First-principles data

Cs3Li2UCl9 [#164]; r2SCAN+U shifted to the HSE06 gap; long-wavelength index of refraction: 1.68; optical permittivity ε_opt: 2.81; refractive index at 589 nm: 1.70; zero-frequency electronic birefringence Δn(0): 0.002; optical birefringence at 589 nm: 0.002; Abbe number (νd): 41
DyCuOSe [#129]; r2SCAN shifted to the HSE06 gap; long-wavelength index of refraction: 2.58; optical permittivity ε_opt: 6.68; refractive index at 589 nm: 2.76; zero-frequency electronic birefringence Δn(0): 0.083; optical birefringence at 589 nm: 0.137; direct absorption edge (α = 1 μm⁻¹): 2.45 eV